Formula & Space group & Functional & Result & lab value \\
\hline
Cs2TlBiBr6 & C2/m & r2SCAN+rVV10 & crystal density 4.88 g/cm^3; energy relative to competing phases 37 meV/atom; E$_{coh}$ 2.90 eV per atom & - \\
zinc iron chromium oxide ZnFeCrO$_{4}$ & P-4m2, tetragonal & r²SCAN & crystal density 5.38 g/cm^3; energy relative to competing phases 12 meV/atom; E$_{coh}$ 4.96 eV per atom & - \\
ordered Mg$_{0.75}$Cd$_{1.25}$B & P-6m2, hexagonal & r²SCAN & ΔE$_{f}$ -0.1 eV per atom & - \\
CoSbAs & Cc & r²SCAN & mean atomic volume 18 A^3/atom & - \\
Co2Mn3O8 & Pmn21 & r²SCAN & crystal density 5.29 g/cm^3; energy relative to competing phases -7 meV/atom; E$_{coh}$ 5.03 eV per atom & density = 5.13 g/cm³ (orthorhombic) \\
pyrochlore NaSbO$_{3}$ & - & r2SCAN+rVV10 & total magnetic moment per atom 0.0 μ_B/atom & - \\
orthorhombic LiGaSe$_{2}$ & - & r²SCAN & calculated smallest direct gap 2.73 eV & band gap = 3.34 eV (single crystal, 298 K) \\
Ra$_{2}$AcSbO$_{6}$ & C2/m, monoclinic & HSE & total magnetic moment per atom 0.0 μ_B/atom & - \\